Calculated properties

compound & symmetry & theory & result \\
\hline
triclinic RbC2N7O6 & P-1, No. 2 & DFT (r2SCAN) & m*_DOS (electrons) 10 m_e; effective conduction band density of states (300 K) 8.2e+20 cm⁻³; energy difference between the first and second conduction bands 0.02 eV; hole eff. mass 15 m_e; hole DOS effective mass 13 m_e; effective DOS N_v (T = 300 K) 1.2e+21 cm⁻³ \\
LiMgAs & F-43m & hybrid DFT (HSE06) & computed energy band gap 1.94 eV \\